First-principles data

According to r²SCAN+rVV10, monoclinic C₈H₁₂Cu₂O₈P₂ in P2₁/c has an energy of formation of -0.76 eV per atom. According to r2SCAN, Ag3Mn(IO3)6 in P-1 has an energy of formation of -0.46 eV per atom. According to r²SCAN+rVV10, orthorhombic SrIn₂Se₂S₂ in Cccm has an energy of formation of -1.24 eV per atom. At the r2SCAN level, Ce9YO20 in P-1 shows an energy of formation of -3.63 eV per atom. According to r2SCAN, monoclinic Sr₂In₂Sn₃ in C2/m has an energy of formation of -0.48 eV per atom. According to r²SCAN+U, tetragonal Sr₁₀CuRu₄O₂₀ in I4/m has an energy of formation of -2.42 eV per atom. At the r²SCAN+U level, tetragonal RbBaUO₄ in I4mm shows an energy of formation of -3.13 eV per atom. According to r2SCAN, monoclinic Na₃Cd₂AuO₆ in C2/m has an energy of formation of -1.17 eV per atom. At the r²SCAN+rVV10 level, monoclinic C₁₄H₁₉NO₄S in P2₁ shows an energy of formation of -0.28 eV per atom. At the r²SCAN+rVV10 level, triclinic C₁₁H₁₄N₂O₄ in P1̄ shows an energy of formation of -0.18 eV per atom. At the r2SCAN level, tetragonal Ra₃Hf₂O₇ in I4/mmm shows an energy of formation of -3.42 eV per atom. According to r²SCAN+rVV10, triclinic C₂₄H₄₀O₆ in P1̄ has an energy of formation of -0.29 eV per atom. At the r2SCAN level, orthorhombic RbClO₂ in Cmcm shows an energy of formation of -0.77 eV per atom. According to r2SCAN, CoGa2 in Cmcm has an energy of formation of -0.14 eV per atom. According to r2SCAN, monoclinic BaAgGa₁₁ in C2/m has an energy of formation of -0.07 eV per atom. At the r²SCAN+rVV10 level, tetragonal Sr₂Pd₄InBi₃ in P4̄m2 shows an energy of formation of -0.65 eV per atom. According to r²SCAN+rVV10, rhombohedral Cs₄CdCl₆ in R3̄c has an energy of formation of -2.12 eV per atom. According to r2SCAN, cubic FeCoNiGa in F4̄3m has an energy of formation of -0.26 eV per atom. At the r2SCAN level, tetragonal Sr₂Ta₅O₉ in P4/mmm shows an energy of formation of -2.81 eV per atom. According to r2SCAN, orthorhombic CsDy₂CuS₄ in Cmcm has an energy of formation of -1.91 eV per atom. According to r2SCAN, tetragonal Sc₂PtIn in P4/mmm has an energy of formation of -0.92 eV per atom. At the r2SCAN level, monoclinic Y₁₀Ge₃Se₇ in C2/m shows an energy of formation of -1.85 eV per atom. At the r²SCAN+rVV10 level, rhombohedral CmAt₂ in R3m shows an energy of formation of -1.16 eV per atom. At the r2SCAN level, orthorhombic ordered Ba₀.₅Sr₀.₅Pt in Amm2 shows an energy of formation of -0.84 eV per atom.